{"formula": "bare GaP(110)", "case": "etch step (*F)(*PF)GaF2 → the surface without it + GaF3(g) (GaF3 leaving; once the site has reacted with 3 F2), 1.25 nm² cell", "xc": "r²SCAN+rVV10", "remark": "it's only for a move to another site; the saddle may be that of another motion", "Ga-P distance at the transition state (a bond that the reaction breaks) [Å]": 2.67, "F-Ga distance at the transition state (a bond that the reaction breaks) [Å]": 3.27, "lower bound on the transition state's imaginary frequency [cm-1]": 32}
{"formula": "bare InP(110)", "case": "reaction GaCl3(g) → GaCl2* + Cl* (dissociative adsorption; GaCl2 goes to the P atom and Cl to the In atom) at two bonded surface atoms (bare In and bare P), 1.47 nm² supercell", "xc": "r²SCAN+rVV10", "Ga-P distance at the transition state (a bond that the reaction forms) [Å]": 2.24, "Cl-In distance at the transition state (a bond that the reaction forms) [Å]": 2.41, "Ga-Cl distance at the transition state (a bond that the reaction breaks) [Å]": 3.48, "lower bound on the transition state's imaginary frequency [cm-1]": 51}